We ran DFT-LDA on HgZnSeTe (R3m) and found that its calculated band gap is 0.00 eV. When BaSrIn2O6 (Fm-3m) is calculated with r2SCAN meta-GGA, the calculated density is 6.248 g/cm³, the average distance from each atom to its closest neighbor is 2.264 angstrom, the a-axis lattice constant is 8.365 angstrom, the mean nearest-neighbour (NN) distance of barium for a coordination number of 12 is 2.957 angstrom and the mean nearest-neighbour (NN) distance of strontium for a coordination number of 12 is 2.957 angstrom. We ran DFT (PBEsol) on Ag2HgGeTe4 (I-42m) (+0.5% biaxial strain in the (100) plane) and found that its energy relative to the unstrained structure is 0.208 meV/atom and its average in-plane stress (σxx + σyy)/2 (tensile > 0) is 0.210 GPa. When AgHfZn4 (P6/mmm) is calculated with DFT-LDA, the electronic density of states near the Fermi level (within about 0.2 eV) is 0.382 states/eV per atom. We ran vdW-DF2 on CsRbNa2S2 (P4mm) and found that its second-order elastic constant C13 is 16.85 GPa, its second-order elastic constant C33 is 31.31 GPa, its second-order elastic constant C44 is 8.27 GPa, its Poisson's ratio from the Hill-averaged bulk and shear moduli is 0.293, its longitudinal wave velocity of the polycrystalline aggregate is 3.475 km s⁻¹ and its aggregate shear-wave velocity VS is 1.879 km s⁻¹. When TiMo2Ru (Immm) is calculated with r²SCAN+rVV10, the volume is 15.0 Å³ per atom. When Mg2Zn2SeTe3 (P-4m2) is calculated with PET-OMat-S (machine-learned potential), the volume is 30.3 Å³ per atom. When CdHg2ZnTe4 (I-4) is calculated with HSE06 hybrid DFT, the calculated Eg^dir is 0.814 eV and the hole eff. mass (directional harmonic avg.) is 0.137 m0. When SrMg5 (P6/mmm) is calculated with mBEEF, the volume is 27.9 Å³ per atom. When Na2ThAs2 (P-3m1) is calculated with mTASK, the effective mass of electrons is 0.79 m0. When ZrTiPbO2 (Cmcm) is calculated with r2SCAN meta-GGA, the net magnetic moment μ is 0.24 μB/atom. When BaCu2Te2 (P-3m1) is calculated with r2SCAN meta-GGA, the calculated band gap is 0.84 eV. When Al4NP2As (P-4m2) is calculated with GFN1-xTB (tight binding) (remark: without LO-TO splitting), the highest-frequency Γ mode without LO–TO splitting is 430 cm^-1. When NaLiAu2Pb2Te4 (P2) is calculated with DFT (PBEsol), the hole eff. mass (directional harmonic avg.) is 0.495 m0, the arithmetic mean of the Voigt and Reuss shear moduli is 9.35 GPa, the polycrystalline Young's modulus (Hill) is 25.14 GPa, the highest Gamma-point phonon wavenumber of the calculated cell is 270.6 cm^-1, the excess enthalpy over a mechanical mixture of P2/c NaAuPbTe2 and P2/c LiAuPbTe2 is -4.309 meV/atom and the Poisson's ratio from the Hill-averaged bulk and shear moduli is 0.345. When AgLaCuGa2 (I-4m2) is calculated with DFT (PBEsol), the B0 is 91 GPa. When Ir2Si (Fm-3m) is calculated with DFT-LDA, the second-order elastic constant C44 is 46.87 GPa, the Poisson's ratio from the Hill-averaged bulk and shear moduli is 0.378, the longitudinal wave velocity of the polycrystalline aggregate is 4.975 km s⁻¹, the aggregate shear-wave velocity VS is 2.204 km s⁻¹ and the Debye temperature derived from elastic moduli is 303.6 K.